Simulation summary

Within DFT-PBE, AlCoRuTa (space group P4mm) is found to have a density of states within about 0.4 eV of the Fermi energy of 0.605 states/eV per atom.

Within rVV10, Sb substituting for Te (next to 3 W) in WHfS2Te2 (space group P3m1) (1 in 8) is found to have a density of states within about 0.4 eV of the Fermi energy of 0.552 states/eV per atom.

Within DFT-r2SCAN, Ti2CN (space group Pmmn) is found to have a density of states within about 0.4 eV of the Fermi energy of 0.282 states/eV per atom.

Pb substituting for As (next to 3 Fe and 1 Zn) in Na4Fe3ZnAs4 (space group Pmm2) (25% Pb) was studied in WC, where its density of states within about 0.4 eV of the Fermi energy equals 0.635 states/eV per atom, its spin polarisation near the Fermi level equals -28.22 %, its net spin magnetisation per cell equals 7.765 μB and its maximum atom-resolved spin moment equals 2.522 μB.

Within DFT-PBEsol, Pd-site Li (Li_Pd) (site 3 of 3) in Ni2Pd4Ge3 (space group Amm2) (6.25% Li) is found to have a density of states within about 0.4 eV of the Fermi energy of 0.252 states/eV per atom.

Within DFT-r2SCAN, a neutral Zr vacancy (next to 2 C and 4 N) in Zr4CN3 (space group C2/m) (32-atom cell) is found to have a density of states within about 0.4 eV of the Fermi energy of 0.252 states/eV per atom.

Within DFT-r2SCAN, a neutral W vacancy (V_W) (site 4 of 5) in Mo2W5C7 (space group Cm) (42-atom cell) is found to have a density of states within about 0.4 eV of the Fermi energy of 0.204 states/eV per atom.

Within DFT (LDA), lautite (CuAsS) (space group Pnma) is found to have a density of states within about 0.4 eV of the Fermi energy of 0.106 states/eV per atom.

Nb-site Ta (Ta_Nb) in W2NbCN2 (space group Cm) (25% Ta) was studied in LAK, where its density of states within about 0.4 eV of the Fermi energy equals 0.267 states/eV per atom.

SnPtMgLi (space group F-43m) was studied in DFT-PBEsol, where its density of states within about 0.4 eV of the Fermi energy equals 0.260 states/eV per atom.

Within DFT-r2SCAN, Te-site Bi (Bi_Te) (next to 2 Mo and 1 Re) in ReMoS2Te2 (space group Imm2) (25% Bi) (remark: doubtful: the average over energy may be far from the value at the Fermi level itself, and can even change the other way) is found to have a density of states within about 0.4 eV of the Fermi energy of 0.304 states/eV per atom.

Within DFT-r2SCAN, Ag substituting for Ru (8-fold site) in Ru3Ga4 (space group C2/m) (under -0.5% of biaxial strain in the (100) plane, 16.7% Ag) is found to have a density of states within about 0.4 eV of the Fermi energy of 0.603 states/eV per atom.